DFT results

Calculations on the lithium–indium complex (Li_{i}–In_{Hf}) in m-HfO2 (charge -1, spin 1/2, about C1 symmetry, nucleus: Hf with 7 O at 2.04 to 2.24 Å, 3.31 Å from the atom with the most spin) with DD-PBE0 on HSE06 geometries (remark: hardly checked against measurements for such a metal; this charge is never the stable one; the orbital term is left out, and may be large; the isotropic part lacks core polarization) yield an isotropic hyperfine coupling constant of ¹⁷⁷Hf of 14.2 MHz and a dipolar ¹⁷⁷Hf hyperfine coupling constant T (A∥ = a_iso + 2T) of -0.88 MHz.